DFT results

1. ilmenite-type zinc metatitanate: DFT-PBEsol cell volume per atom 10.2 Å3/atom
2. TiVSi4 in P2/c, (001) surface, 6.1 Å film: r²SCAN+rVV10 (remark: doubtful: it includes the strain energy of another functional's geometry) specific surface energy 2.58 J/m^2